Calculated properties

Crystal  System  Theory  Remark  Result
Rh(CH2CHCH2)(CO)2* → Rh(CO)2* + CH2CHCH2* on Al/Rh-terminated RhAl(110)  -  r2SCAN+rVV10//rev-vdW-DF2  the same calculation in rev-vdW-DF2 missed its lab check  ETS − EIS, with the adsorbed reactant as initial state 0.51 eV; saddle-point energy with respect to the gaseous reactant -2.82 eV
the reaction CH2CHCHCH2* → CH2CHCHCH* + H* on Al-terminated θ-CuAl2(001)  -  optB88-vdW//rev-vdW-DF2  the same calculation in rev-vdW-DF2 missed its lab check  ETS − EIS, with the adsorbed reactant as initial state 1.72 eV; saddle-point energy with respect to the gaseous reactant -0.18 eV
dissociation of adsorbed CH3CH into adsorbed CH2CH and H on Mo(110)  -  RPBE//rev-vdW-DF2  -  ETS − EIS, with the adsorbed reactant as initial state 0.24 eV
dissociation of adsorbed CH3NC into adsorbed CH2NC and H on W(110)  -  r2SCAN+rVV10//rev-vdW-DF2  the same calculation in rev-vdW-DF2 missed its lab check  ETS − EIS, with the adsorbed reactant as initial state 0.97 eV
AlHI2* → AlHI* + I* step on the Al-terminated γ-TiAl(110) slab  -  r2SCAN+rVV10//rev-vdW-DF2  the same calculation in rev-vdW-DF2 missed its lab check; the slab's lower magnetic state isn't used  ETS − EIS, with the adsorbed reactant as initial state 0.26 eV; saddle-point energy with respect to the gaseous reactant -2.23 eV
MoO2Br2* → MoO2Br* + Br* on O-precovered, Si-terminated tetragonal MoSi2(112) (12.1 O/nm²)  simulation cell of 1.24 nm² in the surface plane  RPBE//rev-vdW-DF2  the surface itself rearranges; the layer rearranges into a higher form than its reference, and a lower one may exist; it may split as it lands; the layer has a lower arrangement that the search missed; may include a further rebuilding of the surface  ETS − EIS, with the adsorbed reactant as initial state 3.12 eV
the reaction CH2C* → CHC* + H* on Ru(10-15)  -  optB88-vdW//rev-vdW-DF2  the same calculation in rev-vdW-DF2 missed its lab check  ETS − EIS, with the adsorbed reactant as initial state 0.30 eV
reaction Mo(N(CH3)2)(NH2)* → Mo(N(CH3)2)* + NH2* on Mo/N-terminated β-Mo2N(001)  -  r2SCAN+rVV10//rev-vdW-DF2  the same calculation in rev-vdW-DF2 missed its lab check  ETS − EIS, with the adsorbed reactant as initial state 1.07 eV
dissociation of adsorbed CHCHCHCCHCO into adsorbed CCHCHCCHCO and H on Ir(111)  -  optB88-vdW//rev-vdW-DF2  the same calculation in rev-vdW-DF2 missed its lab check  ETS − EIS, with the adsorbed reactant as initial state 0.56 eV
decomposition SiCl3CH2CHCH2* → SiCl2CH2CHCH2* + Cl* over MnP-structured RhSi (011), Si termination, axes b < a < c  -  RPBE//rev-vdW-DF2  the reactant is unbound in this method, so this means little  ETS − EIS, with the adsorbed reactant as initial state 1.11 eV
CCHC(ads) → CCC(ads) + H(ads) on TiSi(210) (Si termination, b < c < a setting)  -  rev-vdW-DF2  this method missed its lab check  ETS − EIS, with the adsorbed reactant as initial state 1.59 eV
reaction Si3H8* → SiH3SiH2* + SiH3* on Si-terminated C54-TiSi2(111) precovered with 8.8 Si per nm²  simulation cell of 1.36 nm² in the surface plane  optB88-vdW//rev-vdW-DF2  the same calculation in rev-vdW-DF2 missed its lab check on clean surfaces' barriers  ETS − EIS, with the adsorbed reactant as initial state 0.99 eV; reverse activation barrier from the separately adsorbed products 1.79 eV; saddle-point energy with respect to the gaseous reactant 0.37 eV